Computed values

Formula & Space group & System & Theory & Remark & Result \\
\hline
HfAs₂ & Pnma & (210) slab, outermost layer Hf, subsurface As & r2SCAN & - & vacuum work function 4.6 eV \\
CaV2O4 & P21/c & (001) surface, ending in Ca over O & r2SCAN+U & - & surface energy per unit area 1.6 J m⁻² \\
CaLa₃Au₂ & Pmc2₁ & (001) slab, outermost layer La, subsurface 2 Au, La and La & r2SCAN & - & vacuum work function 2.4 eV \\
Zn₀.₆₂₅Ni₀.₃₇₅O & P6₃mc & disordered solid solution & r2SCAN & The cell didn't keep the structure that is given, since it was strained by 4%, so its values are those of a distorted form & volume per atom 12 Å³/atom \\